First-principles data

formula & case & method & remark & net atomic charge on the attacked Ge (Bader) [e] & net atomic charge of the leaving Se from Bader analysis [e] & Bader charge of the nitrogen from the molecule [e] & Bader effective charge of the H atom that undergoes transfer [e] \\
\hline
a-GeSe & reaction Ge-Se + NH3 → Ge-NH2 + H-Se of one molecule with one Ge-Se bond, pre-reaction complex at one 2.5 Å bond chosen for a low-energy transition state, attacked Ge bonded to 2 Se, leaving Se bonded to 2 Ge, Ge–Se–Ge angle 93° & r2SCAN+rVV10 & a learned potential made the glass & 0.79 & -0.62 & -1.29 & 0.45 \\